First-principles data

Q: What does RPBE//r²SCAN+rVV10 give for the reaction Al* + 3 F* + DME(g) → Al vacancy + AlF3(DME)(g) (DME = 1,2-dimethoxyethane) at a top Al atom (originally bonded to 6 F) on α-AlF3(01-12) at the hexacoordinated surface site (surface unit cell of 1.92 nm²) (remark: not checked against measurements)?
A: The energy change of the overall reaction per etched atom is 2.42 eV.